First-principles data

Ga2O7Ti2 (space group C2/m, monoclinic)
functional: SCAN+rVV10
mean electron mass: 1.34 electron masses

O7Ti2V2 (space group C2/m, monoclinic)
functional: LDA
net moment: 0.36 μB per atom

CdSe3Te2Zn4 (space group Cm, monoclinic)
functional: r²SCAN
volume: 26.1 Å³ per atom

In7Te (space group Fm-3m, cubic), -0.8% uniaxial strain along [111]
functional: PET-OMat-S (machine-learned potential)
volume: 28.9 Å³ per atom